Calculated properties

gas-phase dissociative electron attachment e⁻ + Zn(NHtBu)2 → Zn(NHtBu)⁻ + NHtBu by r2SCAN-D4//ωB97X-D3(BJ) (remark: not checked against measurements) -> thermochemical threshold energy at 0 K 1.98 eV
gas-phase ion-pair formation e⁻ + AlH2(OMe) → AlH2⁺ + OCH3⁻ + e⁻ by r2SCAN-D4//ωB97X-D3(BJ) (remark: not checked against measurements) -> thermochemical threshold energy at 0 K 10.54 eV
gas-phase DEA channel SnCl4(PH3) + e⁻ → SnCl3(PH3)⁻ (as loosely bound fragments) + Cl by B2GP-PLYP-D3(BJ)//ωB97X-D3(BJ) (remark: not checked against measurements) -> thermochemical threshold energy at 0 K -0.66 eV
gas-phase ion-pair formation e⁻ + BMe(NEt2) → B(NEt2)⁺ + CH3⁻ + e⁻ by CCSD(T)//ωB97X-D3(BJ) (remark: not checked against measurements) -> thermochemical threshold energy at 0 K 10.81 eV
dissociative (e,2e) reaction of gas-phase GeH(NH2)3 leading to neutral Ge(NH2)3 and the H⁺ ion by ωB97M-V//ωB97X-D3(BJ) (remark: not checked against measurements) -> thermochemical threshold energy at 0 K 16.87 eV
electron-attachment-induced cleavage of vapor-phase BHF2 into neutral BHF and the atomic fluorine anion by B2GP-PLYP-D3(BJ)//ωB97X-D3(BJ) (remark: not checked against measurements) -> thermochemical threshold energy at 0 K 4.00 eV
gas-phase dissociative electron attachment e⁻ + Zr(allyl)Cl3 → ZrCl3 + allyl⁻ by ωB97M-V//ωB97X-D3(BJ) (remark: not checked against measurements) -> thermochemical threshold energy at 0 K 2.24 eV
dissociative (e,2e) reaction of gas-phase AlH3(CO) leading to neutral AlH2(CO) and the H⁺ ion by CCSD(T)//ωB97X-D3(BJ) (remark: not checked against measurements) -> thermochemical threshold energy at 0 K 16.90 eV
the gas-phase dissociative ionization e⁻ + CoCp(PH3) → CoCp⁺ + PH3 + 2 e⁻ by r2SCAN-D4//ωB97X-D3(BJ) (remark: not checked against measurements) -> thermochemical threshold energy at 0 K 8.62 eV
gas-phase electron-impact dissociative ionization Sr(O2CH) + e⁻ → O2CH⁺ (rearranged) + Sr + 2e⁻ by ωB97M-V//ωB97X-D3(BJ) (remark: not checked against measurements) -> thermochemical threshold energy at 0 K 12.10 eV
the gas-phase ion-pair formation e⁻ + BH(NEt2) → B(NEt2)⁺ + H⁻ + e⁻ by CCSD(T)//ωB97X-D3(BJ) (remark: not checked against measurements) -> thermochemical threshold energy at 0 K 10.23 eV
gas-phase dissociative ionization e⁻ + InCl3(PMe3) → InCl3⁺ + PMe3 + 2 e⁻ by PBE0-D3(BJ)//ωB97X-D3(BJ) (remark: not checked against measurements) -> thermochemical threshold energy at 0 K 12.41 eV
the gas-phase dissociative electron attachment e⁻ + InMe(PH3) → In(PH3) + CH3⁻ by PBE0-D3(BJ)//ωB97X-D3(BJ) (remark: not checked against measurements) -> thermochemical threshold energy at 0 K 2.22 eV
gas-phase ion-pair formation e⁻ + SiH3CH2SiH2Me → SiH3CH2SiH2⁺ (rearranged) + CH3⁻ + e⁻, parent molecule: 1,3-disilabutane by ωB97M-V//ωB97X-D3(BJ) (remark: not checked against measurements) -> thermochemical threshold energy at 0 K 10.32 eV
dissociative electron attachment to gas-phase SiHFBr2 yielding SiFBr2⁻ + H by ωB97M-V//ωB97X-D3(BJ) (remark: not checked against measurements) -> thermochemical threshold energy at 0 K 0.83 eV
dissociative (e,2e) reaction of gas-phase COBr leading to neutral CO and the Br⁺ ion by B2GP-PLYP-D3(BJ)//ωB97X-D3(BJ) (remark: not checked against measurements) -> thermochemical threshold energy at 0 K 11.59 eV
the gas-phase dissociative electron attachment e⁻ + ZnMe(CH2Ph) → ZnMe + CH2Ph⁻ by B2GP-PLYP-D3(BJ)//ωB97X-D3(BJ) (remark: not checked against measurements) -> thermochemical threshold energy at 0 K 1.76 eV
gas-phase ion-pair formation e⁻ + BBr3(NCMe) → BBr2(NCMe)⁺ + Br⁻ + e⁻, NCMe: acetonitrile by PBE0-D3(BJ)//ωB97X-D3(BJ) (remark: not checked against measurements) -> thermochemical threshold energy at 0 K 6.02 eV
dissociative electron attachment to gas-phase AgCl(N2) producing AgCl⁻ and N2 by CCSD(T)//ωB97X-D3(BJ) (remark: not checked against measurements) -> thermochemical threshold energy at 0 K -1.00 eV
gas-phase dissociative electron attachment e⁻ + MnCpF → MnF⁻ + Cp by ωB97M-V//ωB97X-D3(BJ) (remark: not checked against measurements) -> thermochemical threshold energy at 0 K 2.01 eV
the gas-phase ion-pair formation e⁻ + ReO2(NMe2) → ReO2⁻ + NMe2⁺ + e⁻ by ωB97M-V//ωB97X-D3(BJ) (remark: not checked against measurements; unsure, as CCSD(T) disagrees; a ground state's spin is unsure; the ion is taken intact, though it has a lower isomer) -> thermochemical threshold energy at 0 K 10.66 eV
dissociative electron attachment to gas-phase IrF(NH2) producing IrF⁻ and NH2 by CCSD(T)//ωB97X-D3(BJ) (remark: not checked against measurements; a ground state's spin is unsure) -> thermochemical threshold energy at 0 K 1.93 eV
the gas-phase dissociative electron attachment e⁻ + Al(SiMe3)Cl → AlCl + SiMe3⁻ by ωB97M-V//ωB97X-D3(BJ) (remark: not checked against measurements) -> thermochemical threshold energy at 0 K 0.03 eV
reaction H2NCH2CH2NH2(g) + e⁻ → NH2CHCH2NH2⁺(g) + H(g) + 2e⁻, parent molecule: ethylenediamine by B2GP-PLYP-D3(BJ)//ωB97X-D3(BJ) (remark: this method's mean absolute error is over its lab check's limit) -> thermochemical threshold energy at 0 K 9.14 eV
gas-phase dissociative electron attachment e⁻ + ScMe2(OH) → ScMe2⁻ + OH by B2GP-PLYP-D3(BJ)//ωB97X-D3(BJ) (remark: not checked against measurements) -> thermochemical threshold energy at 0 K 4.81 eV
gas-phase dissociative electron attachment e⁻ + SiMe3(NC4H8) → SiMe3⁻ + NC4H8, ligand: pyrrolidino by CCSD(T)//ωB97X-D3(BJ) (remark: not checked against measurements) -> thermochemical threshold energy at 0 K 3.20 eV
gas-phase dissociative electron attachment e⁻ + SnH3(iPr) → SnH2(iPr)⁻ + H by B2GP-PLYP-D3(BJ)//ωB97X-D3(BJ) (remark: not checked against measurements) -> thermochemical threshold energy at 0 K 1.37 eV
gas-phase dissociative ionization e⁻ + AsHEt → AsH + C2H5⁺ + 2 e⁻ by B2GP-PLYP-D3(BJ)//ωB97X-D3(BJ) (remark: not checked against measurements) -> thermochemical threshold energy at 0 K 10.43 eV
gas-phase dissociative electron attachment e⁻ + BMe(NH3) → B(NH3)⁻ (as loosely held pieces) + CH3 by r2SCAN-D4//ωB97X-D3(BJ) (remark: not checked against measurements) -> thermochemical threshold energy at 0 K -0.09 eV
gas-phase ion-pair formation e⁻ + Zn(NHtBu) → Zn⁺ + NHtBu⁻ + e⁻ by B2GP-PLYP-D3(BJ)//ωB97X-D3(BJ) (remark: not checked against measurements) -> thermochemical threshold energy at 0 K 9.38 eV
gas-phase dissociative electron attachment e⁻ + SiH(OEt)2 → SiH(OEt) + OEt⁻ by B2GP-PLYP-D3(BJ)//ωB97X-D3(BJ) (remark: not checked against measurements) -> thermochemical threshold energy at 0 K 1.76 eV
gas-phase dissociative electron attachment e⁻ + InMe2(CH2tBu) → InMe(CH2tBu) + CH3⁻ by r2SCAN-D4//ωB97X-D3(BJ) (remark: not checked against measurements) -> thermochemical threshold energy at 0 K 2.55 eV